Calculated properties

When an oxygen vacancy point defect sitting on the 180° wall between ferroelectric domains, wall plane (100), in the tetragonal phase of PbTiO₃ (coherently strained on SrTiO₃, defect in the +2 charge state at (0.5, 0, 0.5) of the non-polar reference cell, areal defect density on the wall 1/65 Å⁻², flat-wall migration) is calculated with PBEsol on r2SCAN+rVV10 geometries (remark: not checked against measurements), the barrier for the same area of wall without the defect is 0.317 eV.
When an Sc_Al + V_N complex at the (213̄0)-plane 180° domain wall in wurtzite AlN (IDB* wall with one kink per 2.5 unit cells, moving by kink propagation, q = +1, defect sites (0.333, 0.667, 0) and (0.333, 0.667, 0.5) in the non-polar parent cell, wall area per defect 82 Å²) is calculated with r2SCAN on r2SCAN+rVV10 geometries (remark: not checked against measurements), the barrier for the same area of wall without the defect is 1.027 eV.
When carbon substituting for nitrogen at the 180-degree domain wall on (101̄0) in wurtzite AlN (IDB* (zigzag) domain wall, total defect charge q = -1, one per 185 Å² of wall area, no bowing or kinks during wall motion) is calculated with r2SCAN on r2SCAN+rVV10 geometries (remark: not checked against measurements), the barrier for the same area of wall without the defect is 6.017 eV.
When 180° domain wall on (100) in ferroelectric orthorhombic Pca2_1 Hf₀.₅Zr₀.₅O₂ with La substituted for Hf at the wall (tetragonal pattern unchanged across the wall, polar layers unshifted, cations ordered in alternating planes ⊥ c, charge q = -1, defect position (0, 0, 0) in nonpolar parent-cell coordinates, wall area 51 Å²/defect, non-crossing wall motion (each O stays in its own cation tetrahedron)) is calculated with HSE06 on r2SCAN+rVV10 geometries (remark: not checked against measurements; depends on the cell's width), the barrier for the same area of wall without the defect is 0.297 eV.